First-principles data

[r2SCAN+rVV10] Ir(111)-(2×2)-O (θ = 1/4, fcc sites), Cl atom (bonded to Zr, and to Ir of the surface; one of 2 alike) of intact adsorbed ZrCl4, coverage 0.98 per nm²: length of the Cl–Zr bond = 2.57 Å, chlorine–iridium bond distance to the surface = 2.43 Å, height above the topmost non-hydrogen atom of the adsorbate-free surface = 1.2 Å
[LAK + Boltzmann transport with a constant relaxation time] Lu3Os in Pnma, r2SCAN structure, axes c < a < b (remark: the same calculation in r2SCAN missed its lab check on Hall coefficients for a constant mean free path): low-field Hall coefficient R0 for H ∥ a at T = 295 K = -4.88 ×10⁻¹⁰ m³/C, ordinary RH (B ∥ b, B → 0, 295 K) = -12.1 ×10⁻¹⁰ m³/C, ordinary weak-field Hall coefficient at 295 K with the field along the c axis (negative for electron-like carriers) = -4.42 ×10⁻¹⁰ m³/C, ordinary RH at 295 K (low-field limit, directional average, negative if electron-like) = -7.14 ×10⁻¹⁰ m³/C
[ωB97M-V/C-PCM//B3LYP-D4] the aqueous oxidation of the Si-Si bond of SiH(GeH3)(SiH3)-SiH3 (a cluster model of SiGe) by peracetic acid, 3 further explicit waters, etchant at 1 mol/L, one-step oxidation (remark: this method missed its lab check): Gibbs free energy of activation ΔG‡ at 25 °C for the greatest climb from the reactants or any previously reached minimum = 127.9 kJ/mol, log10 k (Eyring, per bond, k in s⁻¹, 25 °C, 1 M etchant) = -9.6
[optB88-vdW//rev-vdW-DF2] adsorbed CH3CHCH on Si-terminated Mo3Si(110) (remark: the same calculation in rev-vdW-DF2 missed its lab check): formation energy relative to CH4(g) and H2(g) = 2.23 eV
[LAK on r2SCAN geometries] amorphous In2O3 (a-In2O3), O atom (bonded to 3 In; 3.07 Å from the defect) at an O vacancy holding two H (charge 0; as two H on metals; the missing O was bonded to 4 In; nearest metals In at 2.0 Å, In at 2.2 Å, In at 2.3 Å, In at 2.6 Å and In at 3.7 Å) (remark: such values missed their lab check; a learned potential made the glass): ¹⁷O quadrupole coupling C_Q (eQV_zz/h) = 5.08 MHz
[harmonic transition-state theory on optB88-vdW//rev-vdW-DF2] surface reaction Al(CH3CH(CH2)CH3)2Cl(ads) → Al(CH3CH(CH2)CH3)Cl(ads) + CH3CH(CH2)CH3(ads) on RuAl(100) with Al termination (remark: the same calculation in rev-vdW-DF2 missed its lab check on barriers): log10 of the forward rate constant in s⁻¹ at 200 °C = 4.9, log10 of the forward rate constant in s⁻¹ at 300 °C = 6.3, log10 of the forward rate constant in s⁻¹ at 400 °C = 7.3, base-10 logarithm of the per-site reverse rate constant in s⁻¹ at 300 °C and unit coverages = 7.7, log10 of the reaction probability per incident gas molecule at 300 °C = 0.0
[r2SCAN] interstitial O in non-crystalline In-Zn oxide of metal ratio In:Zn = 1:3, at a site where it rests at charge 0 as a peroxide ion, with O bonded to Zn at 1.99 Å, In at 2.20 Å, In at 2.52 Å, and O bonded to Zn at 1.95 Å, In at 2.14 Å, Fermi level at the conduction band minimum, against ½O2 (remark: a learned potential made the glass; not checked against measurements, and a related check on crystals missed; one site in one model): E_f (q = 0) = 0.73 eV, E_f (q = -2) = 0.15 eV
[rev-vdW-DF2] the reaction RhCl(CO)2* → Rh(CO)2* + Cl* on Rh(111) precovered with 4.0 NH per nm², 1.01 nm² cell (remark: this method missed its lab check on clean surfaces' barriers): transition-state energy relative to the adsorbed reactant = 0.57 eV, Ea,app (from the gas-phase reactant) = -2.88 eV, TS energy shift, covered minus clean surface, gas-referenced = 0.47 eV
[r2SCAN ΔSCF on r2SCAN+rVV10 geometries] O-precovered Ru(0001) (0.25 ML, hcp sites, 2×2), N atom (bonded to 3 F, and to Ru of the surface) of intact adsorbed NF3, coverage 0.99 per nm² (remark: its lab check passed, but had no case like this; at best metastable, as a reacted form is lower): EB(N 1s) (EF = 0, calibrated to one experimental line) = 405.20 eV
[r2SCAN+rVV10] non-polar orthorhombic (Pbcn) HfO2 with Zr on 25% of the cation sites, with the dopants filling adjacent cation planes in turn, normal to the polar phase's b axis, stress-free, Hf24Zr8O64 cell (remark: not checked against measurements): total energy relative to the ferroelectric orthorhombic phase (Pca21) = 77.1 meV per formula unit
[HSE06] zinc-blende SiC, Rh replacing Si (Rh(Si)), in its lowest form at each charge (remark: not checked against measurements): transition level ε(+1/0) measured from the VBM = 1.69 eV, shift per unit pressure of the (+1/0) defect level measured from the valence band edge, ET − EV = 5 meV/GPa, pressure coefficient of the energy separation from the (+1/0) level up to the CBM = -8 meV/GPa
[rev-vdW-DF2] SiCl_ad on the NiSi(111) facet terminated by both Ni and Si and already bearing Cl adatoms at an areal density of 3.5 nm⁻², 1.16 nm² cell (remark: this method missed its lab check on clean surfaces): formation energy E_f with respect to gaseous SiH4, HCl and H2 = -1.57 eV, change in adsorption energy relative to the clean surface (positive = weaker binding) = 0.31 eV
[r2SCAN on PBEsol geometries] Ti in No. 194, silicon atoms randomly occupying titanium lattice sites, 6.2 per 100 lattice sites: estimated relative weight of Ti states in the Fermi-level PDOS = 99 %, estimated relative weight of Si states in the Fermi-level PDOS = 1 %
[transition-state theory on r2SCAN+rVV10] AlN(0001), with NH2 on three in four of the top Al atoms and NH3 on the rest, reaction Mo(MeCp)(CO)2(NO) → Mo(MeCp)(CO)(NO)* + CO (Mo(MeCp)(CO)2(NO) = dicarbonyl(methylcyclopentadienyl)(nitrosyl)molybdenum), 1.00 nm² cell, gas at 10 Pa (remark: not checked against measurements; the polar slab has an unscreened field): Arrhenius activation energy for product desorption into the gas phase at 250 °C = 0.10 eV, log10 of the prefactor of desorption of the gaseous product in s⁻¹ at 250 °C = 13.6, base-10 logarithm of the product desorption rate constant in s⁻¹ at 250 °C = 12.6
[scalar-relativistic r2SCAN] two-atom system of uncharged H and Zn in free space, lowest electronic state found, spin-unrestricted: ⟨S²⟩ at 0.6 Å = 0.75, ⟨S²⟩ at 0.7 Å = 0.75, ⟨S²⟩ at 0.8 Å = 0.75, ⟨S²⟩ at 0.9 Å = 0.75, ⟨S²⟩ at 1 Å = 0.75, ⟨S²⟩ at 1.1 Å = 0.75
[LAK on r2SCAN geometries] a-InGaZnO (In:Ga:Zn = 2:1:3), O atom (bonded to 2 In and 2 Zn; 3.85 Å from the defect) at interstitial H (charge -1; as a hydroxyl; nearest metals Zn at 2.5 Å, Zn at 2.5 Å, Zn at 2.6 Å, In at 2.7 Å and In at 2.7 Å) (remark: such values missed their lab check; a learned potential made the glass; metals trap two of the electrons, and in HSE06 such forms are almost never as stable as charge +1; includes a lasting rearrangement of the glass): ¹⁷O quadrupole coupling C_Q (eQV_zz/h) = -2.31 MHz
[r2SCAN] Ni2Al3 in No. 164, off-center substitutional Cl at the Ni site: point-defect relaxation volume from a 180-site supercell calculation = 14.0 Å³, d_min(defect–Al) = 2.12 Å, off-centre displacement of the Cl defect atom from its site = 0.70 Å, Bader charge of the Cl defect atom = -1.18 e
[binary-encounter-Bethe (BEB) theory on Hartree-Fock orbitals with an ωB97M-V threshold] gaseous BiOCl, name: chlorooxobismuth (remark: not checked against measurements): total ionisation cross section σ_ion for 70 eV electrons = 8.91 Å², total ionisation cross section σ_ion for 100 eV electrons = 8.58 Å², total ionisation cross section σ_ion for 200 eV electrons = 6.71 Å², total ionisation cross section σ_ion for 500 eV electrons = 3.88 Å², total ionisation cross section σ_ion for 1000 eV electrons = 2.34 Å²
[optB88-vdW//rev-vdW-DF2] the reaction CH3C(CH2)CH2* → tmm* + H* on Si-terminated tetragonal MoSi2(112), tmm: trimethylenemethane (remark: not checked against measurements): reaction energy at infinite separation of the adsorbed species = -0.25 eV
[RPBE] Σ33(225)[1-10] symmetric tilt GB in fcc Au (remark: not checked against measurements; a lower structure may exist; the work of separation may be too high; may not be converged; may depend on the cell's size): work of separation (W_sep) = 1.01 J m⁻²
[r2SCAN+rVV10] isolated Ru adatom on Ru-doped W(110) (25% substitution in the first layer) (remark: not checked against measurements; the added element's arrangement is assumed): ΔE_hop, easy direction = 1.006 eV
[transition-state theory on r2SCAN+rVV10] amorphous SiO2 with 4.1×10¹⁴ OH/cm², (1-ethyl-1,4-cyclohexadiene)(ethylbenzene)ruthenium adsorbed on a full inhibitor layer of bis(dimethylamino)dimethylsilane (bound by SiMe2(NMe2)2 + H* → SiC4H12N* + C2H7N; 2.1 per nm²), less one molecule per cell,, 1.45 nm² cell (remark: not checked against measurements; one patch of a glass that a learned potential made; the reference layer relaxed to a lower form; the slab has a lower form; with estimated vibrations): molecular desorption activation energy from the local Arrhenius slope at 250 °C = 0.93 eV, log10 of the prefactor of molecular desorption in s⁻¹ at 250 °C = 19.1, log10 of the molecular desorption rate constant in s⁻¹ at 150 °C = 8.0, log10 of the molecular desorption rate constant in s⁻¹ at 250 °C = 10.1, log10 of the molecular desorption rate constant in s⁻¹ at 350 °C = 11.6
[r2SCAN+rVV10] OH-covered amorphous HfO2 (6.7 nm⁻²) at a HF coverage of 0.8 nm⁻², reaction HF(g) → HF(surface, split or whole), 1.20 nm² cell (remark: not checked against measurements; a rebuilt layer, which a real surface needn't reach; one patch of a glass that a learned potential made): mean reaction energy between zero coverage and this coverage = -1.70 eV
[HISS] peroxy linkage formed by self-trapped holes (charge state +2) in an amorphous oxide of Ga and Zn in the atomic ratio 5:1, on atoms within a few Å of an O site at the top of the valence band, originally bonded to Ga at 1.81 Å, Zn at 1.88 Å, Zn at 1.96 Å (remark: a learned potential made the glass; not checked against measurements, and a related check on crystals missed; one site in one model): transition level ε(+2/0) measured down from the CBM = 3.28 eV, transition level ε(+2/0) measured from the VBM = 1.05 eV